Computed values

formula & symmetry & method & calculated band gap [eV] \\
\hline
Br$_6$CdInV & P312, No. 149 & HSE06 & 0.0 \\
CCo$_6$In$_2$N & Fm$\bar{3}$m, No. 225 & PBEsol & 0.0 \\
inverse Heusler Mn$_2$RuSn & - & HSE06 & 0.0 \\
Br$_4$Cs$_4$FrH & I4/m, No. 87 & HSE06 & 3.8 \\
Co$_2$LiSi & Fm$\bar{3}$m, No. 225 & HSE06 & 0.0 \\
B$_2$Ba$_3$O$_6$P$_2$Sr$_3$ & P$\bar{6}$m2, No. 187 & LDA & 1.8 \\
Cd$_2$Hg$_2$SeTe$_3$ & R3m, No. 160 & HSE06 & 0.2 \\
N$_4$RuTa$_3$ & P$\bar{3}$m1, No. 164 & optB88-vdW & 0.0 \\